Be2C2Cr (space group P6_3/mmc, no. 194), no spin by r2SCAN => shear modulus G 218 GPa, E 512 GPa
BHfLuO5 (space group C2/c, no. 15) by r2SCAN => ρ_calc 8.35 g/cm3, signed distance to the hull of all other phases (positive above) 179 meV/atom, E_coh 7.22 eV per atom
MoAs2 (space group C2/m) by PBE => magnetic moment per atom 0.00 μB/atom
Se3SnZr (space group R-3, no. 148) by r2SCAN+rVV10 => heat of formation -1.04 eV per atom
Mn3NSb (space group P-4m2, no. 115) by r2SCAN => E(lowest non-FM order) − E(FM) -338 meV per magnetic atom
K2MgSiS4 (space group C2) by r2SCAN => heat of formation -1.36 eV per atom
MnPt2Si (space group I4/mmm, no. 139) by r2SCAN => heat of formation -0.54 eV per atom
MnO6Pa2 (space group I4/mmm, no. 139) by r2SCAN+U => largest local moment 4.41 μB, magnetization 0.00 T, E(lowest non-FM order) − E(FM) -3 meV per magnetic atom
MgS2Zn (space group I-42d, no. 122) by G₀W₀@r2SCAN => calculated smallest vertical QP gap minus fundamental QP gap (G₀W₀ without e–h interaction) 0.00 eV
LiNiTiO4 (space group Imma) by r2SCAN+U => magnetic moment per atom 0.14 μB/atom
DyRhSn (space group P-62m, no. 189) by PBE => average volume per atom 21.2 Å³ per atom
rocksaline MgN2W by r2SCAN => ρ_calc 10.13 g/cm3, signed distance to the hull of all other phases (positive above) -198 meV/atom, E_coh 5.89 eV per atom